DFT results

Task: estimate the MACE-MPA-0+D3(BJ) (machine-learned potential) result for C1 Cl2 Er2 (space group P-3m1, trigonal).
Answer: polycrystalline shear modulus in the Voigt-Reuss-Hill approximation 23.85 GPa, VRH-averaged elastic modulus E 58.49 GPa, elastic stiffness constant C11 130.3 GPa, elastic stiffness constant C12 25.40 GPa, elastic stiffness constant C13 4.67 GPa and elastic stiffness constant C33 42.98 GPa

Q: What does SevenNet-0 (machine-learned potential) give for Pd2 Y1 Zn1 (space group Pmma, orthorhombic)?
A: The bulk modulus is 89 GPa.